Calculated properties

## Ga3PAsSb (P3m1), (11-20) surface plane, thickness t = 6.2 Å
DFT-PBE results
surface energy: 0.51 J/m^2

## Ga3As2Sb (Imm2), (010) surface, 18.5 Å film
DFT-PBEsol results
VBM depth below vacuum: 4.54 eV

## zinc-blende CdO, (110) surface plane, thickness t = 9.0 Å
DFT-PBEsol results
VBM depth below vacuum: 5.71 eV

## Si5C (Imm2), (100) surface, 7.1 Å film
PET-OMat-S (machine-learned potential) results
surface energy: 1.33 J/m^2

## NiPd (P-6m2), (11-20) surface plane, thickness t = 8.0 Å
DFT-PBEsol results
average distance from each atom to its closest neighbor: 2.439 Å
film thickness t from the outermost nuclear positions: 6.763 Å
minimum atomic pair distance r_min: 2.349 Å

## Ti6ZrHfN8 (Amm2)
DFT-r2SCAN results
crystallographic density Dx: 6.812 g cm⁻³
average distance from each atom to its closest neighbor: 2.131 Å
lattice parameter along the a axis: 4.331 Å
b lattice parameter: 6.140 Å
c: 12.26 Å
average bond length from Zr to its 6 closest atoms: 2.193 Å

## SiC (Pm), O substitutional on C (site 2 of 6), site fraction 1/12
DFT-PBE results
DOS near EF (about ±0.4 eV): 0.096 states/eV per atom

## CdPbSeTe (R3m), (11-20) surface plane, thickness t = 8.5 Å
MS2 results
VBM depth below vacuum: 4.99 eV

## ordered Sc0.8Al0.2N (C2/m)
DFT-r2SCAN results
calculated widest gap in the density of states around EF: 0.608 eV
calculated highest occupied to lowest unoccupied eigenvalue gap: 0.608 eV

## PbZn3LaSi (P63/mmc)
revTPSS results
remark: doubtful: it includes the strain energy of another functional's geometry
ΔH_mix relative to LaZn3Si2 (P6/mmm) and LaZn3Pb2 (P6/mmm): 71.00 meV atom⁻¹

## PbBe2LiGe (P4/nmm)
DFT-PBE results
lattice parameter along the a axis: 3.916 Å
c: 11.12 Å
crystallographic density Dx: 5.936 g cm⁻³
average distance from each atom to its closest neighbor: 2.563 Å
minimum atomic pair distance r_min: 2.404 Å

## Ga2InAs3 (Cmc21)
DFT-PBE results
volume: 25.6 Å^3/atom